Ca2V2O7 [P-1] was studied in r2SCAN, where its highest polar longitudinal frequency equals 992 cm-1.
Within r2SCAN, Zn3Ga2Se6 [R3] (remark: signs depend on the cell's orientation) is found to have a piezoelectric stress coefficient (e11) of 0.03 C/m², a piezoelectric stress coefficient (e14) of 0.02 C/m², a piezoelectric stress coefficient (e15) of -0.05 C/m², a piezoelectric stress coefficient (e22) of 0.00 C/m², a piezoelectric stress coefficient (e31) of -0.09 C/m² and a piezoelectric stress coefficient (e33) of -0.08 C/m².
TlCuAsO4 [C2/c] was studied in r²SCAN and HSE06, where its highest polar longitudinal frequency equals 900 cm-1.
Holes in cubic K2PtBr6 [Fm-3m] was studied in r²SCAN + SOC (remark: The undoped crystal's own electrons and holes change the coefficient by 10 μV/K or more up to 10¹⁸ per cm³ at 900 K, and the second set's often at heavier doping and lower temperature too. Those values hang on the gap, and on giving electrons and holes the same relaxation time. r2SCAN usually makes a gap too narrow. HSE06 gives these bands a gap of 1.94 eV), where its highest power factor over relaxation time (300 K) equals 21 ×10¹⁰ W/(m K² s), its highest power factor over relaxation time (600 K) equals 40 ×10¹⁰ W/(m K² s) and its highest power factor over relaxation time (900 K) equals 47 ×10¹⁰ W/(m K² s).
MgV2O2F6 [P1] was studied in r²SCAN+U and HSE06 (remark: signs depend on the cell's orientation), where its piezoelectric strain coefficient (d31) equals -0.1 pC/N, its piezoelectric strain coefficient (d32) equals 0.9 pC/N, its piezoelectric strain coefficient (d33) equals -0.2 pC/N, its piezoelectric strain coefficient (d34) equals -0.8 pC/N, its piezoelectric strain coefficient (d35) equals 2.6 pC/N and its piezoelectric strain coefficient (d36) equals -4.3 pC/N.
Au3GeP7 [P21/m] was studied in HSE06 + SOC, where its undoped carriers of each sign (300 K) equals 2e+19 per cm³, its undoped carriers of each sign (600 K) equals 4.6e+19 per cm³ and its undoped carriers of each sign (900 K) equals 8.2e+19 per cm³.
Within r²SCAN and r²SCAN+rVV10, KCuTe [P63/mmc] is found to have a static permittivity of 8.7.
Within r2SCAN, ScNbPd2Sn2 [Pmn21] is found to have a mean on site force constant (Sc) of 121 N/m, a mean on site force constant (Nb) of 177 N/m, a mean on site force constant (Pd) of 163 N/m and a mean on site force constant (Sn) of 151 N/m.